According to r2SCAN meta-GGA, a neutral Ta vacancy in a sheet of TaNaOCl4 (28-atom cell, from the pure elements) has a formation energy of 13.3 eV.
At the r2SCAN meta-GGA level, a neutral S-on-Se antisite in Pb4S2SeTe in R-3m, No. 166 (32-atom cell, from the pure elements) shows a formation energy of 0.0 eV.
At the HSE06 hybrid DFT level, a neutral Mo vacancy in MoW4Ta3 in R3, No. 146 (32-atom cell, from the pure elements) (remark: doubtful: it includes the strain energy of another functional's geometry) shows a formation energy of 3.7 eV.
According to MACE-MPA-0 (machine-learned potential), a neutral Al-on-Cu antisite (next to 1 Al, 3 Co and 8 Cu) in AlCu12PtCo2 in C2/m, No. 12 (32-atom cell, from the pure elements) has a formation energy of -1.0 eV.
At the HSE06 hybrid DFT level, a neutral Au vacancy (12-fold site) in Sn2Au3Sr in P-1, No. 2 (24-atom cell, from the pure elements) (remark: doubtful: it includes the strain energy of another functional's geometry) shows a formation energy of 0.4 eV.
According to DFT (PBEsol), a neutral Pd vacancy (site 3 of 5) in Pd12TiLa3 in P4/mmm, No. 123 (32-atom cell, from the pure elements) has a formation energy of 1.5 eV.
According to OFR2, a neutral Cd vacancy (site 2 of 2) in SnCd3S4 in P4/mmm, No. 123 (32-atom cell, from the pure elements) (remark: doubtful: it includes the strain energy of another functional's geometry) has a formation energy of 1.5 eV.
At the MACE-MPA-0 (machine-learned potential) level, a neutral Ti vacancy (14-fold site) in Ti3Fe4Ga in P4/mmm (32-atom cell, from the pure elements) shows a formation energy of 3.8 eV.
At the r2SCAN meta-GGA level, a neutral N vacancy (site 1 of 5) in Ta3W5C3N5 in Pm (32-atom cell, from the pure elements) shows a formation energy of 1.5 eV.
At the r2SCAN meta-GGA level, a neutral Cd vacancy in ordered Mg0.5Cd0.5Te in Pmn2_1, No. 31 (32-atom cell, from the pure elements) shows a formation energy of 3.4 eV.
At the r²SCAN+SOC level, a neutral Bi vacancy (12-fold site) in Bi2Mg in C2/m, No. 12 (36-atom cell, Bi-rich) (remark: doubtful: it includes the strain energy of another functional's geometry) shows a formation energy of 0.0 eV.
At the DFT (PBEsol) level, a neutral Pt-on-Ta antisite (8-fold site) in PtTa8 in I4/mmm, No. 139 (27-atom cell, Ta-rich) shows a formation energy of 1.2 eV.